* BaAlSiH [P3m1], -1.6% biaxial strain in the (0001) plane: GGA-PBEsol lowest optical phonon frequency at Γ (imaginary shown as negative) 145.7 1/cm
* Ba3 O9 Ta1 Zr2 [P4/mmm]: SevenNet-0 (machine-learned potential) lowest optical phonon frequency at Γ (imaginary shown as negative) 58.71 1/cm